Calculated properties

O vacancy near the amorphous HfO2/amorphous InGa3Zn2O8 interface, 1.4 Å into the a-InGa3Zn2O8 from interface 1 | TASK (remark: one site in one model; one charge is only metastable; includes a wider rearrangement of the stack; a lower structure may be missing; the same calculation in HSE06 missed its lab check) | (+2/+1) charge transition level above the VBM of amorphous InGa3Zn2O8: 5.33 eV
θ-alumina, Mg_Al–N_O center, charge +1, spin 1/2, on the O site with 3 Al at a mean 1.83 Å and the Al site with 6 O at a mean 1.93 Å, about C1 symmetry, nucleus: Al with 3 O at 1.72 to 1.76 Å and 1 N at 1.91 Å, 1.91 Å from the atom with the most spin | PBEsol on HSE06 geometries | aluminum-27 nuclear quadrupole coupling eQV_zz/h: 8.58 MHz | integrated spin magnetization in the atom's Voronoi volume: 0.005 electrons
C2H2 adsorbed on Si(111), with one H on each top Si atom, coverage 0.87 per nm², intact | r2SCAN+rVV10 | E_vac(after adsorption) − E_vac(before adsorption): -0.02 eV
reaction Al(dmap)Cl* → Al(dmap)* + Cl* on Al-terminated Ni2Al3(10-11), dmap: 1-dimethylamino-2-propoxide | harmonic transition-state theory on optB88-vdW//rev-vdW-DF2 (remark: the same calculation in rev-vdW-DF2 missed its lab check on barriers; an earlier saddle may be higher) | 200 °C forward rate constant, log10(k/s⁻¹): 7.6 | 300 °C forward rate constant, log10(k/s⁻¹): 8.4 | 400 °C forward rate constant, log10(k/s⁻¹): 9.0 | log10 of the reverse rate constant in s⁻¹ at 300 °C, per site at unit coverages: 8.7